Calculated properties

Crystal, Case, Theory, Remark, Distance between As and its nearest C neighbour [Å], Spring constant for stretching between arsenic and the closest carbon atom [eV/Å²], Separation of arsenic from its 2nd nearest neighbouring carbon atom [Å], Bond-stretching force constant between arsenic and its 2nd closest carbon atom [eV/Å²], d(As–C) for the 3rd nearest C atom [Å], Spring constant for stretching between arsenic and the 3rd closest carbon atom [eV/Å²]
cubic diamond (carbon), "As(i) defect, charge +2, 1 unpaired electron", GGA-PBEsol, "from a small supercell, whose images affect the defect strongly", 1.76, 30.4, 1.76, 28.8, 1.77, 24.8